Calculated properties

Crystal & Space group & System & Theory & Remark & Isotropic hyperfine coupling constant a_iso for ¹¹⁵In [MHz] & Axial hyperfine parameter b for indium-115 (with A∥ = a + 2b) [MHz] \\
\hline
bixbyite In₂O₃ & - & In-site Y (Y_In), charge +1, spin 1/2, on the In site with 6 O at a mean 2.19 Å, about C2 symmetry, nucleus: In with 5 O at 2.10 to 2.20 Å, 2.53 Å from the atom with the most spin, mean of 2 alike & r²SCAN on HSE06 geometries & the isotropic part lacks core polarization & -136 & 1.19 \\
InGaZnO₄ & P2/m & F–F defect pair (Fᵢ–F_O), Ga and Zn ordered in rows, charge +1, spin 1/2, on the O site with 2 Ga and 2 Zn at a mean 1.99 Å, about C1 symmetry, nucleus: In with 6 O at 2.16 to 2.23 Å, 5.15 Å from the atom with the most spin & HSE06 & the isotropic part lacks core polarization & -8.83 & -0.19 \\
diamond cubic Si & - & Si–In defect pair (Siᵢ–In_Si), charge 0, spin 1/2, about Cs symmetry, nucleus: In with 5 Si at 2.44 to 2.79 Å, part of the defect, 2.52 Å from the atom with the most spin & HSE06 & probably depends on the cell's size; the isotropic part lacks core polarization & 31.7 & 17.4 \\
zinc-blende InP & F-43m & missing In atom (v_In), charge 0, spin 1/2, about Cs symmetry, nucleus: In with 3 P at 2.59 to 2.70 Å and 1 In at 3.09 Å, 3.65 Å from the atom with the most spin, mean of 2 alike & PBEsol on HSE06 geometries & a lower, rearranged state exists; the state is in doubt; the isotropic part lacks core polarization & 441 & 14.6 \\